Simulation summary

When VF3 (Pm-3m) (spins parallel) is calculated with r²SCAN, the calculated bandgap is 0.00 eV.